BaBiClO₂ (Cmcm) / r2SCAN+D3(BJ) / formation energy from the elements: -2.3 eV atom⁻¹
wurtzite aluminum nitride (101̄0), 10.8 Å thick film / revTPSS (remark: doubtful: it includes the strain energy of another functional's geometry) / surface energy σ: 2.3 J m-2